## AlO6Sc3 [Ia-3]
HSE06 results
theoretical band gap: 4.80 eV

## CaO9V4 [P4/n]
r2SCANh results
theoretical band gap: 3.16 eV

## GeNTi6 [R-3m]
r2SCAN results
theoretical band gap: 0.00 eV

## LiBiS2 [R-3m]
HSE06 results
theoretical band gap: 2.02 eV